r2SCAN+rVV10//rev-vdW-DF2 run on the reaction MoO2Cl2* → MoO2Cl* + Cl* on Mo(321) precovered with 10.8 H per nm², 1.11 nm² cell (remark: the same calculation in rev-vdW-DF2 missed its lab check on clean surfaces' barriers; the layer rearranges into a higher form than its reference, and a lower one may exist; the top lies below the separated reactants or products) finished: transition-state level on the energy profile, with the gas-phase reactant as zero = -5.07 eV
rev-vdW-DF2//r2SCAN+rVV10 run on otherwise H-covered Ge (001)-2×1 surface with −1.5% in-plane lattice strain, reaction Cl* + H* → HCl(g) (recombinative desorption; both atoms leave one Ge atom) with both atoms from the first of two neighbouring top atoms that aren't dimerised (GeH-Cl and GeH-H), 2.48 nm² cell (remark: r2SCAN+rVV10 missed its lab check on barriers) finished: Ea = 1.63 eV, reverse barrier height with respect to the products in their adsorbed state = 0.66 eV